DFT results

Experimentally, VF4 (P21/c) has a density of 3.15 g/cm³ (293 K, pyknometry) and a cohesive energy of 4.63 eV per atom (heats of formation).
Task: estimate the r2SCAN+rVV10 result for vanadium tetrafluoride (VF₄) [P2₁/c, no. 14].
Answer: density 3.50 g/cm³, energy above competing phases -37 meV/atom and cohesive energy 4.83 eV/atom

Q: What does r²SCAN give for BCr₃Si₅ [Cmcm, no. 63]?
A: The density is 5.17 g/cm³, the energy above competing phases is 37 meV/atom, the cohesive energy is 4.69 eV/atom and the states at Fermi level is 0.11 per eV per atom.

Q: What does r²SCAN give for Bi7As9O24 [P1]?
A: The density is 6.61 g/cm³ and the energy above competing phases is 5 meV/atom.

Task: estimate the r2SCAN+rVV10 result for Pt2AuSb2Te4 [P-3m1].
Answer: density 10.02 g/cm³, energy above competing phases 60 meV/atom, cohesive energy 3.80 eV/atom and states at Fermi level 0.33 per eV per atom